GeBrI [P3m1], sheet, 1 layer by rev-vdW-DF2 (remark: doubtful) -> CBM depth below vacuum 3.85 eV
PbSb2Te4 [R-3m], two-dimensional (2D) nanosheet, 2L by DFT-LDA -> CBM depth below vacuum 4.68 eV
ordered Si0.5Ge0.5O2 [P21], (100) facet, 4.4 Å slab by HSEsol -> CBM depth below vacuum 3.59 eV
GaAlWO6 [P-421m], (100) facet, 9.2 Å slab by DFT-LDA -> CBM depth below vacuum 6.56 eV
H4FeMnO4 [P2/m], two-dimensional (2D) nanosheet, 2L by HSE06 hybrid DFT (remark: not the ground state) -> CBM depth below vacuum 1.02 eV
Ag2O3 [Fdd2], (010) surface, 9.6 Å film by DFT (PBE) -> CBM depth below vacuum 6.67 eV
ordered Sc0.75Al0.25N [C2/m], (010) facet, 6.2 Å slab by optB88-vdW (remark: doubtful: the cells may differ in a second way, such as a distortion that only some of them made, so their differences needn't come from the stated change) -> CBM depth below vacuum 2.40 eV
Hf2ZrSe6 [C2/m], sheet, 2 layers by r2SCAN+D3(BJ)-ATM -> CBM depth below vacuum 5.13 eV
Y2O3 [P-421c], (001) facet, 8.8 Å slab by optB88-vdW -> CBM depth below vacuum 1.44 eV; vs measured: Y2O3 (Ia-3): electron affinity 1.84 eV
B4 MgO, (10-10) facet, 8.6 Å slab by DFT-LDA -> CBM depth below vacuum 2.78 eV; vs measured: MgO (Fm-3m): electron affinity 1 eV
ordered PbS0.4Se0.4Te0.2 [I4mm], (100) facet, 8.6 Å slab by DFT (PBEsol) -> CBM depth below vacuum 3.76 eV
Bi3SbTe6 [Pm], two-dimensional (2D) nanosheet, 3L by r2SCAN+rVV10 (remark: doubtful) -> CBM depth below vacuum 4.48 eV